Calculated properties

* Mo<sub>3</sub>NbSe<sub>6</sub>Te<sub>2</sub> (P3m1), neutral Mo antisite on the Se site (Mo<sub>Se</sub>) (site 4 of 6), 36 atoms per supercell: r²SCAN+rVV10 (remark: doubtful: the cells may differ in a second way, such as a distortion that only some of them made, so their differences needn't come from the stated change) average outward displacement of the defect's nearest neighbors -0.072 Å, maximum host-atom displacement 1.562 Å